{"compound": "a single Na adatom on Cu(110)", "method": "transition-state theory on RPBE with r2SCAN+rVV10's prefactor", "remark": "the same calculation in r2SCAN+rVV10 missed its lab check on barriers; the prefactor is assumed, and may be tenfold off", "rate per path of exchange with a surface atom (25 °C) [s⁻¹]": 300, "rate per path of exchange with a surface atom (100 °C) [s⁻¹]": 27000, "rate per path of exchange with a surface atom (250 °C) [s⁻¹]": 4.5e+06, "rate per path of exchange with a surface atom (400 °C) [s⁻¹]": 7.7e+07}